{"formula": "peroxide defect formed by hole self-trapping (charge state +2) in amorphous In-Ga-Zn-O (In:Ga:Zn = 1:2:1)", "case": "in a few-Å radius around an O site at the VB edge, original nearest neighbors Zn 1.89 Å, Zn 1.92 Å, Zn 1.94 Å", "xc": "HISS", "remark": "a learned potential made the glass; not checked against measurements, and a related check on crystals missed; one site in one model; includes a lasting rearrangement of the glass", "transition level (0/+2) below Ec [eV]": 2.54, "transition level (0/+2) above Ev [eV]": 1.23}
{"formula": "Zr₅NiSb₃", "sg": "P6₃/mcm", "case": "r2SCAN-relaxed structure", "xc": "DFT-PBEsol", "product of bulk resistivity and electron mean free path for current along a, with constant mean free path [×10⁻¹⁶ Ω m²]": 37.2, "ρλ along the c axis at constant λ [×10⁻¹⁶ Ω m²]": 8.42, "ρ·λ (constant-MFP model, with ρ taken as 3/Tr σ) [×10⁻¹⁶ Ω m²]": 17.4}
{"formula": "baddeleyite (ZrO₂)", "case": "F–H complex (Fᵢ–Hᵢ), charge -1, spin 1/2, about C1 symmetry, nucleus: Zr with 7 O at 2.11 to 2.30 Å and 1 H at 2.43 Å, with the most spin", "xc": "DD-PBE0 on HSE06 geometries", "remark": "hardly checked against measurements for such a metal; this charge is never the stable one; the orbital term is left out, and may be large; the isotropic part lacks core polarization", "⁹¹Zr anisotropic hyperfine coupling constant b (A∥ = a + 2b) [MHz]": -10.3}
{"formula": "RhI₃ adsorbed at the Si-terminated (011) face of MnP-structured RhSi, with axes b < a < c", "xc": "optB88-vdW//rev-vdW-DF2", "remark": "the same calculation in rev-vdW-DF2 missed its lab check on binding energies", "G_ads (harmonic), 10 Pa, 200 °C [eV]": -3.59, "G_ads (harmonic), 10 Pa, 300 °C [eV]": -3.30, "G_ads (harmonic), 10 Pa, 400 °C [eV]": -3.01}
{"formula": "slab model of the orthorhombic Pca21 HfO₂ (010) surface (free-standing, 6 cation layers)", "case": "polar axis along c, under -3% biaxial strain, clean surfaces", "xc": "r2SCAN+rVV10", "remark": "not checked against measurements", "average metal–oxygen bond distance for surface O bonded to 2 cations [angstrom]": 2.01, "average Bader charge on surface O atoms bonded to 2 cations [e]": -1.27, "average metal–oxygen bond distance for surface O bonded to 3 cations [angstrom]": 2.07, "average Bader charge on surface O atoms bonded to 3 cations [e]": -1.30, "average metal–oxygen bond distance for surface O bonded to 4 cations [angstrom]": 2.18, "average Bader charge on surface O atoms bonded to 4 cations [e]": -1.33}
{"formula": "Ti(NMe2)4 adsorbed on hydroxylated anatase TiO2(001), with 4.7 terminal OH per nm²", "case": "coverage 0.78 per nm², reacted: TiC8H25N4 (with H from the surface, on O)", "xc": "ωB97M-V//r2SCAN+rVV10", "remark": "not checked against measurements; the real surface's reconstruction is left out; other products may be lower", "reactive adsorption energy E_ads vs. gas-phase adsorbate (more negative = stronger binding) [eV]": -1.97}
{"formula": "the gas-phase reaction Si(CH3)3(OCH3) + cyclo[OSiH2OSiH2OSiH2] → Si(CH3)3(OSiH2OSiH2OSiH2OCH3)", "case": "second reactant: a molecular model of a siloxane ring of three Si; surface modeled: silica", "xc": "transition-state theory with Eckart tunneling on PW6B95-D3(BJ)//ωB97X-D3(BJ)", "remark": "not checked against measurements", "log10 of the high-pressure-limit rate constant (cm³ molecule⁻¹ s⁻¹) at 100 °C": -29.4, "log10 of the high-pressure-limit rate constant (cm³ molecule⁻¹ s⁻¹) at 200 °C": -26.6, "log10 of the high-pressure-limit rate constant (cm³ molecule⁻¹ s⁻¹) at 300 °C": -24.7, "log10 of the high-pressure-limit rate constant (cm³ molecule⁻¹ s⁻¹) at 400 °C": -23.4}
{"formula": "amorphous Ta2O5 with 4.7 OH per nm²", "case": "reaction C5H13O3Si* + H* → C5H14O3Si at a full inhibitor layer of trimethoxy(propyl)silane (bound by Si(nPr)(OMe)3 + H* → SiC5H13O2* + CH4O; 1.6 per nm²), 1.27 nm² cell", "xc": "r2SCAN+rVV10", "remark": "one patch of a glass that a learned potential made; other bonds change too; the slab has a lower form", "dTS(H–O) of the bond formed in the reaction [angstrom]": 1.43, "dTS(O–H) of the bond cleaved in the reaction [angstrom]": 1.08, "dTS(O–Ta) of the bond cleaved in the reaction [angstrom]": 2.57, "lower bound on the saddle-point imaginary frequency [cm⁻¹]": 200, "zero-point energy change from the reactant state to the transition state [eV]": -0.04}
{"formula": "*CH₃CHCH₂ → *CH₃CHCH + *H on RuAl(100) (Al-terminated)", "xc": "harmonic transition-state theory on optB88-vdW//rev-vdW-DF2", "remark": "the same calculation in rev-vdW-DF2 missed its lab check on barriers", "log₁₀ of the forward rate constant kf (s⁻¹) at 200 °C": 0.8, "log₁₀ of the forward rate constant kf (s⁻¹) at 300 °C": 2.9, "log₁₀ of the forward rate constant kf (s⁻¹) at 400 °C": 4.4, "log10 of the reverse rate constant in s⁻¹ at 300 °C, per site at unit coverages": 4.5, "log10 of the probability of reaction per surface impingement from the gas at 300 °C": -6.1}
{"formula": "regular-density glassy SiO₂ (structure created by bond switching)", "case": "reaction Si-O + NH3 → Si-NH2 + H-O of one molecule with one Si-O bond, encounter complex before reaction at one typical 1.61 Å bond, first shell of attacked Si: 4 O, of departing O: 2 Si, angle at O 132°", "xc": "r2SCAN+rVV10", "remark": "the glass is a bond-switching model", "partial charge of the attacked silicon from Bader analysis [e]": 3.27, "Bader charge on the leaving O atom [e]": -1.64, "AIM charge on the nitrogen atom from the reactant molecule [e]": -1.19, "net Bader charge on the transferring H [e]": 0.41}
{"formula": "wurtzite-type CoO(0001) surface with a bridging OH coverage of 5.7 nm⁻² (model of the native oxide of Co)", "case": "reaction O-H* + HfCl4 → O-HfCl3* + HCl at a full inhibitor layer of butanethiol (bound by BuSH + OH* → C4H9S* + H2O; 5.7 per nm²), less one molecule per cell,, 1.40 nm² surface unit cell, gas-phase pressure of 10 Pa", "xc": "transition-state theory on r2SCAN+rVV10", "remark": "not checked against measurements; from a constrained structure, not a true saddle; the top may be a constrained point on the way into the layer; with estimated vibrations", "Arrhenius activation energy of the surface reaction starting from the adsorbed state at 250 °C [eV]": 1.21, "log10 of the prefactor of the reaction from the adsorbed state in s⁻¹ at 250 °C": 12.3, "log10 of the forward rate constant from the adsorbed state (s⁻¹) at 250 °C": 0.7, "log10 of the reaction probability per surface collision at 250 °C": -7.1}
{"formula": "elementary step CH₃CHO* + * → CH₂CHO* + H* on Mo(110)", "xc": "optB88-vdW//rev-vdW-DF2", "remark": "not checked against measurements", "ΔE_rxn (species adsorbed separately) [eV]": -0.47}
{"formula": "4H-SiC", "case": "O–O complex (O_C–O_C), 4H phase, q = 0, C lattice site with 4 C–Si distances of 1.88–1.90 Å", "xc": "DFT-r2SCAN", "Bader charge of one Si atom 1.6 Å from the defect center [e]": 1.89, "Bader charge of one Si atom 2.2 Å from the defect center [e]": 2.78, "Bader charge of one Si atom 2.3 Å from the defect center [e]": 2.81, "Bader charge of one Si atom 2.5 Å from the defect center [e]": 2.80, "Bader charge of one Si atom 2.6 Å from the defect center [e]": 1.84, "Bader charge of one C atom 2.6 Å from the defect center [e]": -2.73}
{"formula": "gaseous Mo(NtBu)(OH)2", "case": "name: (tert-butylimido)dihydroxomolybdenum", "xc": "B2GP-PLYP-D3(BJ)//ωB97X-D3(BJ)", "remark": "a ground state's spin is unsure", "singlet–triplet electronic energy gap (ET − ES) [eV]": 0.20}
{"formula": "amorphous In-Ga-Zn oxide (In:Ga:Zn = 1:4:1)", "case": "O atom (neighbours Ga at 1.84 Å (which has 5 O), Ga at 2.09 Å (6 O), In at 2.20 Å (5 O), Ga at 2.25 Å (4 O); 2.43 Å from the defect) at an O vacancy (charge 0; the missing O was bonded to 3 Ga; nearest metals Ga at 1.5 Å, Ga at 1.7 Å, Ga at 2.3 Å, Ga at 3.1 Å and Zn at 3.1 Å)", "xc": "DFT-r2SCAN", "remark": "not checked against measurements; a learned potential made the glass; with the core hole its sign may differ", "initial-state O 1s binding energy relative to the average for oxygen in the defect-free film [eV]": 0.07, "initial-state contribution to the O 1s binding energy shift, referenced to the same atom with no defect present [eV]": 0.55}
{"formula": "an isolated pair of neutral Li and Sc atoms", "case": "lowest electronic state found, classical scattering by the repulsive part of the potential, by centre-of-mass energy", "xc": "scalar-relativistic MP2", "remark": "not checked against measurements", "σMT(E = 100 eV) [Å²]": 1.66, "σMT(E = 300 eV) [Å²]": 0.759, "σMT(E = 1000 eV) [Å²]": 0.292, "σMT(E = 3000 eV) [Å²]": 0.0999}
{"formula": "Mo(OH)Cl₄ adsorbed on tetragonal MoSi₂(110) with mixed Mo/Si termination", "xc": "RPBE//rev-vdW-DF2", "remark": "the same calculation in rev-vdW-DF2 missed its lab check", "ΔE_form (ref. Mo(s), HCl(g), H₂O(g), H₂(g)) [eV]": -3.90}
{"formula": "third transition state in the aqueous cleavage of the Si-Si bond of SiF-Si across the dimer of a nine-atom cage cut from Si(100) and capped with H (a cluster model of silicon) by OH⁻", "case": "3 further explicit waters, etchant at 1 mol/L, associative path; at this point: H transfer", "xc": "ωB97M-V/SMD//B3LYP-D4", "IAO net charge q(Si) of the central atom [e]": 1.15, "intrinsic atomic orbital (IAO) charge of the departing silicon [e]": -0.22}
{"formula": "the gas-phase reaction SnCl3(NHEt) → SnCl3 + NHEt", "xc": "a collision-limit estimate on ωB97M(2)//PBE0-D3(BJ)", "remark": "not checked against measurements", "common logarithm of an upper bound on the high-pressure-limit rate constant in s⁻¹ at 200 °C": -11.9, "common logarithm of an upper bound on the high-pressure-limit rate constant in s⁻¹ at 300 °C": -6.4, "common logarithm of an upper bound on the high-pressure-limit rate constant in s⁻¹ at 400 °C": -2.6}
{"formula": "gas-phase reaction AlH2(NHtBu) → AlH2(NH2) + Me2C=CH2", "xc": "ωB97M(2)//PBE0-D3(BJ)", "remark": "not checked against measurements", "ΔH_rxn at 298 K [kJ mol⁻¹]": 61.3}
{"formula": "MgO", "sg": "Fm-3m", "case": "vanadium (V, which isn't a vacancy) on Mg's site", "xc": "DD-RSH-CAM", "remark": "this method missed its lab check", "upper limit of the stable charge-state range [e]": 3, "lowest thermodynamically stable charge state [e]": 0.00}
{"formula": "capture of a free electron by vapor-phase Si(CF₃)F₂ with dissociation to SiF₂⁻ + CF₃", "xc": "r2SCAN-D4//ωB97X-D3(BJ)", "remark": "not checked against measurements", "thermochemical threshold at 0 K [eV]": 1.07}
{"formula": "a 6-atom Al cluster on TiN(111), with a full layer of O in the places of the next N", "case": "unreacted with the surface", "xc": "RPBE", "remark": "the same calculation in r2SCAN+rVV10 missed its lab check; a larger cell may hold a lower, longer shape; an idealized termination; the flat form isn't level", "energy of the heaped or upright form less the flat-lying form [eV]": -0.28}
{"formula": "Ni(NO) on the (111) surface of nickel", "xc": "RPBE//rev-vdW-DF2", "remark": "the same calculation in rev-vdW-DF2 missed its lab check; a ligand is bound by another atom than usual", "ΔE_form (ref. Ni(s), NH₃(g), H₂O(g), H₂(g)) [eV]": 3.37}
{"formula": "O₂(ads) → 2 O(ads) on Cu(111)", "xc": "rev-vdW-DF2", "O–O distance at the transition state (breaking bond) [angstrom]": 1.74, "magnitude of the imaginary frequency at the transition state in the rigid-slab approximation [cm⁻¹]": 422, "transition-state net Bader charge of the adsorbate [e]": -1.23, "change in forward activation energy on including zero-point energy [eV]": -0.03}
{"formula": "AlN", "sg": "P6₃mc", "case": "primary knock-on aluminum atom, wurtzite structure, bonded to 4 N, 192-atom cell at 0 K, kicked along [0.78 0.11 -0.89 -1], 52° from pointing at a bonded neighbour, on a line that passes 1.0 Å from the Al atom 4.2 Å ahead", "xc": "r2SCAN molecular dynamics", "max. PKA displacement (E_PKA = 35.7 eV) [angstrom]": 3.43, "max. PKA displacement (E_PKA = 39.1 eV) [angstrom]": 3.72, "max. PKA displacement (E_PKA = 42.8 eV) [angstrom]": 4.72}
{"formula": "interstitial O in non-crystalline Ga-Zn oxide of metal ratio Ga:Zn = 2:1", "case": "at a site where it rests at charge 0 as a peroxide ion, with O bonded to Ga at 1.89 Å, Zn at 2.10 Å, and O bonded to Ga at 1.95 Å, Zn at 2.16 Å, Zn at 2.22 Å, Fermi level at the conduction band minimum, against ½O2", "xc": "HISS", "remark": "a learned potential made the glass; not checked against measurements, and a related check on crystals missed; one site in one model; includes a lasting rearrangement of the glass", "formation energy in charge state 0 [eV]": 1.03, "formation energy in charge state -2 [eV]": -3.10}
{"formula": "a-Si₃N₄ with 4.3 NH₂/nm² and 4.3 NH/nm²", "case": "reaction Ru(C6H6)(chd) → Ru(C6H6)* + chd (Ru(C6H6)(chd) = (benzene)(1,3-cyclohexadiene)ruthenium) at a full inhibitor layer of acetic acid (bound by AcOH + NH2* → C2H3O2* + NH3; 4.3 per nm²), less one molecule per cell,, supercell area of 1.16 nm²", "xc": "r2SCAN+rVV10", "remark": "not checked against measurements; from a constrained structure, not a true saddle; its edge-sharing tetrahedra may be unusually reactive; one patch of a glass that a learned potential made; the constraint may raise the top; the slab has a lower form", "transition-state energy referenced to the reactants at infinite separation [eV]": 2.64, "surface reaction barrier starting from the adsorbed state [eV]": 3.51, "change in transition-state energy on inhibition, inhibited minus uninhibited, most favourable site on each surface [eV]": 0.82}
{"formula": "the reaction Ir(acac)(CO)2* → Ir(acac)(CO)* + CO* on Ir(211)", "case": "acac: acetylacetonate", "xc": "rev-vdW-DF2", "remark": "this method puts whole depositions too far uphill", "ΔE_rxn (species adsorbed separately) [eV]": -0.58}
{"formula": "amorphous 5:1:6 indium-gallium-zinc oxide", "case": "Zn atom (bonded to 4 O; 3.59 Å from the defect) at an O vacancy holding one H (charge -1; as H on metal; the missing O was bonded to 2 In and 2 Zn; nearest metals Zn at 1.8 Å, In at 2.0 Å, Zn at 2.3 Å, In at 2.7 Å and In at 3.7 Å)", "xc": "LAK on r2SCAN geometries", "remark": "such values missed their lab check; a learned potential made the glass; it may ionize in a larger cell; metals trap two of the electrons, and in HSE06 such forms are almost never as stable as charge +1", "⁶⁷Zn quadrupole coupling constant (C_Q) [MHz]": -12.1}
{"formula": "gaseous Zn(Me-amd)", "case": "name: (N,N'-dimethylacetamidinato)zinc", "xc": "ωB97M-V//ωB97X-D3(BJ)", "zinc 4s content of the orbital containing the added electron in the rearranged negative ion [%]": 68, "nitrogen 2p content of the orbital containing the added electron in the rearranged negative ion [%]": 15, "nitrogen 2s content of the orbital containing the added electron in the rearranged negative ion [%]": 6, "weight of the added electron's orbital outside the occupied free-atom shells after rearrangement of the anion [%]": 8, "r_rms of the excess-electron orbital (rearranged anion) [angstrom]": 2.0}
{"formula": "polar orthorhombic (Pca21) Hf0.5Zr0.5O2 with Cr on 6.25% of the cation sites and compensating vacancies on 1.56% of the O sites", "case": "stress-free, one quasi-random Hf15Zr15Cr2O63 cell, uniform polarization reversal with the polar and spacer layers swapping roles", "xc": "r2SCAN+rVV10", "remark": "not checked against measurements", "E_reversed − E_initial (dopants fixed in place) [meV per formula unit]": 21.1, "Psp (half the switching charge along c) [μC cm⁻²]": 46.8}